Computed values

formula, case, method, remark, core-level Cd 3d binding-energy shift (relative to the perfect crystal) [eV]
sphalerite-type CdTe, "Y substitutional on Cd (Y(Cd)), charge +1, atom: Cd with 4 Te at 2.82 to 2.89 Å, 4.7 Å from the defect", HSE06 ΔSCF on r²SCAN geometries, "such values missed their lab check, which had only other elements", 0.31